| Crystal | Case | Functional | Remark | log10 of the Co(0001)/SiO₂ uptake rate ratio at 150 °C | log10 of the Co(0001)/SiO₂ uptake rate ratio at 250 °C | log10 of the Co(0001)/SiO₂ uptake rate ratio at 350 °C |
|---|---|---|---|---|---|---|
| Co(0001) (clean) vs. a-SiO₂ (4.1 OH nm⁻²) | initial uptake of bis(cyclopentadienyl)cobalt after the inhibitor acetylacetone (enol) (100 Pa; a full layer wherever it stays), precursor at 10 Pa | transition-state theory on optB88-vdW//r²SCAN+rVV10 (no better than guessing on published processes) | r2SCAN+rVV10 missed its lab check on sticking probabilities; first steps on ideal surfaces, not a film's selectivity; one patch of a glass that a learned potential made; the slab has a lower form; this approach missed its lab check on selectivity; uptake on Co(0001) may be too high | -18.7 | -16.3 | -14.7 |